r2SCAN run on ZnInNO (space group Pmc21) finished: length of lattice vector a = 3.453 angstrom, lattice constant b = 5.810 angstrom, c-axis length = 5.452 angstrom
PBEsol run on Sc3In (space group Pm-3m, No. 221), Sn at the In position (SnIn), 1 in 8 finished: length of lattice vector a = 4.459 angstrom, mean dopant-site bond length (CN = 12) = 3.142 angstrom, change in average atomic volume = -0.198 %
r2SCAN run on CsCl-type FeAl, Hg at the Al position (HgAl), 25% Hg (remark: doubtful: the cells may be in different spin or electronic states, so their differences needn't come from the stated change) finished: length of lattice vector a = 3.012 angstrom, mean dopant-site bond length (CN = 8) = 2.608 angstrom, change in average atomic volume = 18.13 %
r2SCAN run on La2YRhPd2Sn3 (space group Amm2, No. 38) finished: length of lattice vector a = 4.113 angstrom, lattice constant b = 13.25 angstrom, c-axis length = 7.593 angstrom, density ρ = 8.335 g cm⁻³, average nearest-neighbor distance = 2.899 angstrom, shortest interatomic distance = 2.768 angstrom
r2SCAN run on ScV2B6 (space group P6/mmm, No. 191), Zr at the vanadium position (Zr_V), 1 in 12 finished: length of lattice vector a = 5.257 angstrom, c-axis length = 3.220 angstrom, mean dopant-site bond length (CN = 12) = 2.426 angstrom, change in average atomic volume = 1.893 %
r2SCAN run on Al2MnWO8 (space group Cmmm, No. 65), Cd at the Al position (CdAl), 1 in 4 finished: length of lattice vector a = 6.272 angstrom, lattice constant b = 6.655 angstrom, c-axis length = 5.853 angstrom, mean dopant-site bond length (CN = 6) = 2.154 angstrom, change in average atomic volume = 6.032 %
r2SCAN run on Y2Ir2O7 (space group Fd-3m, No. 227), S at the O position (SO) (next to 2 Ir), 1 in 28 finished: length of lattice vector a = 10.24 angstrom, mean dopant-site bond length (CN = 2) = 2.157 angstrom, change in average atomic volume = 2.558 %
r2SCAN run on SrHfO3 (space group Pnma), Mn substituting for Hf, 1 in 8 finished: length of lattice vector a = 5.736 angstrom, lattice constant b = 8.108 angstrom, c-axis length = 5.734 angstrom, mean dopant-site bond length (CN = 6) = 1.949 angstrom, change in average atomic volume = -2.335 %